DFT results

Compound  Functional  Computed lowest direct bandgap [eV]  expt.
rock salt CdS  GW (G0W0@PBE)  2.462  CdS (wurtzite, P63mc): band gap = 2.41 eV (direct)